{"compound": "MgAl2Se2S2", "space_group": "R-3m", "method": "r2SCAN meta-GGA", "modulus of rigidity (G) [GPa]": 17, "Young modulus [GPa]": 41}
{"compound": "MnRhSi", "space_group": "Pnma", "method": "r2SCAN meta-GGA", "modulus of rigidity (G) [GPa]": 77, "Young modulus [GPa]": 198}
{"compound": "UPt3", "space_group": "P63/mmc", "system": "(0001) surface", "method": "r2SCAN meta-GGA", "surface formation energy [J m-2]": 1.37}
{"compound": "TlYS2", "space_group": "R-3m", "system": "(0001) surface", "method": "r²SCAN+rVV10", "surface formation energy [J m-2]": 0.32}
{"compound": "MgMnF5", "space_group": "P-1", "method": "PBEsol+DMFT at 600 K, paramagnetic", "largest DMFT instantaneous on-site magnetic moment (z component) [μ_B]": 3.97, "maximum persistent local moment μ_loc (one Cartesian component, paramagnetic DMFT) [μ_B]": 3.93}
{"compound": "La3YO6", "space_group": "R-3", "system": "(11-23) surface", "method": "r2SCAN meta-GGA", "surface formation energy [J m-2]": 1.03}
{"compound": "Fe2MnSi", "space_group": "Fm-3m", "system": "(331) surface", "method": "r2SCAN meta-GGA", "surface formation energy [J m-2]": 2.50}
{"compound": "orthorhombic samarium orthochromite", "method": "r²SCAN+U", "bulk modulus [GPa]": 201}
{"compound": "Ti3CSb", "space_group": "Imma", "method": "r2SCAN meta-GGA", "D_calc [g/cm3]": 6.08, "energy relative to competing phases [meV/atom]": 77, "cohesive energy Ec [eV per atom]": 5.54, "electronic DOS g(EF) [per eV per atom]": 0.58}
{"compound": "BiCu3Se4", "space_group": "I-42m", "method": "HSE06 hybrid DFT", "computed bandgap energy [eV]": 0.00}
{"compound": "Ti3Sn", "space_group": "Pm-3m", "method": "r2SCAN meta-GGA", "modulus of rigidity (G) [GPa]": 49, "Young modulus [GPa]": 128}
{"compound": "chalcopyrite zinc silicon diarsenide", "method": "r²SCAN+rVV10", "D_calc [g/cm3]": 4.75, "energy relative to competing phases [meV/atom]": -111, "cohesive energy Ec [eV per atom]": 3.42, "lab value": "density = 4.7 g/cm³ (chalcopyrite)"}
{"compound": "Zr2FeCo3", "space_group": "R-3m", "method": "r2SCAN meta-GGA", "modulus of rigidity (G) [GPa]": 61, "Young modulus [GPa]": 161}
{"compound": "LaIr2O6", "space_group": "P-31m", "method": "HSE06 hybrid DFT", "computed bandgap energy [eV]": 0.74}
{"compound": "Ag2HgGeSe4", "space_group": "I-42m", "system": "(101) surface", "method": "r2SCAN meta-GGA", "surface formation energy [J m-2]": 0.25}
{"compound": "double perovskite Ba2YSbO6", "method": "G0W0 from r²SCAN, before the exciton", "computed QP gap Eg (G₀W₀, no e–h interaction) [eV]": 6.34}